MnTaO$_4$ (space group C2/m) / r2SCAN+U shifted to the HSE06 gap / energy at which direct absorption first reaches 1 per micrometre: 3.33 eV / computed absorption threshold measured from the band-gap energy: 0.48 eV / energy at which direct absorption first reaches 10 per micrometre: 3.37 eV / linear absorption coefficient (direct transitions, 589 nm): 0.00 per μm / η$_{max}$ of an ideal 0.5 μm thick solar cell (direct transitions only): 1.6 %